Calculated properties

Within GGA-PBEsol, In<sub>2</sub>Si<sub>2</sub>S<sub>5</sub>O [Cm] is found to have a bulk modulus K of 64 GPa. Within LC-ωPBE, Ga<sub>2</sub>CdS<sub>2</sub>Se<sub>2</sub> [P1] is found to have a computed lowest direct band-gap energy E<sub>dir</sub> of 7.734 eV, a Voigt–Reuss–Hill shear modulus of 25.15 GPa, an E<sub>Hill</sub> of 63.71 GPa, a VRH Poisson's ratio of 0.267, a longitudinal acoustic velocity (polycrystalline average) of 4.082 km s⁻¹ and a speed of sound (shear waves, polycrystal) of 2.303 km s⁻¹. Y3TaSe7 [Cmcm] was studied in r2SCAN-L (remark: doubtful), where its harmonic mean of the directional hole effective masses equals 0.284 m_e. Co4ZnIn3 [P4/mmm] was studied in HSE (remark: without LO-TO splitting), where its ω<sub>max</sub>(Γ) equals 231 1/cm.